First-principles data

Calculations on an ordered monolayer of the alkyne C10H18 (R-C≡CH → RCC* + ½ H2, R = octyl) on bare Ni(111) (4.81 molecules per nm², 1 per cell) with rev-vdW-DF2 (remark: not checked against measurements; uncertain by about 0.2 μB) yield an adsorbate-induced shift in the spin moment of the FM slab of -1.4 μB per molecule.